Simulation summary

Formula  System  Method  Remark  Result
Ti at the Rh(111)/α-Al2O3(0001) coincidence interface with Al-terminated α-Al2O3  substituting on the most open Rh site, one solute atom per 0.75 nm², matched at 3:1 surface cells, rotated by 30°, Al2O3 strained by -2.2% and -2.2%  r2SCAN  not checked against measurements; an idealized interface, with no sites tried inside the Al2O3; the cell's two interfaces act on each other across the thin layer; the host has moments that may be an artifact  solute binding energy relative to a substitutional site in bulk Rh, negative if bound -0.32 eV
polar o-phase (Pca21) Hf0.5Zr0.5O2 (101) film with 12 layers of metal ions and vacuum on both sides  polar axis c, Hf and Zr in alternate planes, bare  r2SCAN+rVV10  not checked against measurements; it may have no barrier to the lower form; only metastable  average bond length d_avg in cation layer 1 counted from the face on the positive side of the polarization 2.064 Å; average bond length d_avg in cation layer 2 counted from the face on the positive side of the polarization 2.128 Å; average bond length d_avg in cation layer 3 counted from the face on the positive side of the polarization 2.136 Å; average bond length d_avg in cation layer 4 counted from the face on the positive side of the polarization 2.126 Å; average bond length d_avg in cation layer 5 counted from the face on the positive side of the polarization 2.130 Å; average bond length d_avg in cation layer 6 counted from the face on the positive side of the polarization 2.127 Å
HN(CH3)2 adsorbed on the Al/Ir-terminated IrAl(110) surface  -  optB88-vdW//rev-vdW-DF2  the same calculation in rev-vdW-DF2 missed its lab check on binding energies  harmonic-oscillator adsorption free energy at 10 Pa, 200 °C 0.03 eV; harmonic-oscillator adsorption free energy at 10 Pa, 300 °C 0.28 eV; harmonic-oscillator adsorption free energy at 10 Pa, 400 °C 0.52 eV
SiHCl3 on a Si(100)-(2×1) slab whose dimers each hold one NH2 and one H, with all NH2 on the same side of the row  coverage 0.85 per nm², intact  HSE06-D3//r2SCAN+rVV10  not checked against measurements; distant slab atoms move, so it may depend on the cell's size  E_ads (negative for stable adsorption) -0.62 eV
polar orthorhombic (Pca21) ZrO2 with Y on 6.25% of the cation sites and compensating vacancies on 1.56% of the O sites, with the dopants filling adjacent cation planes in turn, normal to the polar phase's b axis  stress-free, Zr30Y2O63 cell, single domain, axis 1 the long one and 3 along the polarization as counted from fluorite  HSE06  not checked against measurements  C11 334 GPa; C22 386 GPa; C33 383 GPa; C23 125 GPa; C13 97 GPa; C12 129 GPa
SiCl adlayer on the Pt(111) surface  1.29 nm² cell  r2SCAN+rVV10//rev-vdW-DF2  the surface itself rearranges  coverage-dependent average formation energy per adsorbate, θ = 4.7 nm⁻², relative to SiH4, HCl and H2 in the gas phase -3.47 eV; coverage-dependent average formation energy per adsorbate, θ = 7.8 nm⁻², relative to SiH4, HCl and H2 in the gas phase -3.15 eV
gas-phase dissociation MoCpH(CO)2 → MoCpH(CO) + CO  -  B2GP-PLYP-D3(BJ)//ωB97X-D3(BJ)  not checked against measurements; a ground state's spin is unsure  BDE(0 K) 2.18 eV
wurtzite AlN(0001) thin-film capacitor with its top and bottom Ir(001) electrodes shorted together  8 cation planes thick, fcc Ir strained to fit the film, abrupt single-domain model, planes counted from the interface that the polarization points away from  r2SCAN+rVV10  not checked against measurements  DOS(EF) of cation plane 1 0.013 per eV per cation; DOS(EF) of cation plane 2 0.00098 per eV per cation; DOS(EF) of cation plane 3 0.00010 per eV per cation; DOS(EF) of cation plane 4 2.8e-05 per eV per cation; DOS(EF) of cation plane 5 0.00010 per eV per cation; DOS(EF) of cation plane 6 0.00057 per eV per cation